Computed values

γ-Ni₃₁Si₁₂ / optB86b-vdW / formation energy from the elements: -0.5 eV atom⁻¹ [measured: formation enthalpy -1850 kJ/mol]
Cr (space group Im-3m) / HSE06+D3 / incompressibility: 116 GPa [measured: bulk modulus 160 GPa (298 K)]